First-principles data

monoclinic HfO2 (P2_1/c), lithium interstitial, total magnetization (μB): 0 for q = +1, 1 for q = 0 by HSE06 (remark: one charge is never the lowest (negative U); such energies were too low in their lab check) → vertical photoionization energy (electron release from charge 0) 1.28 eV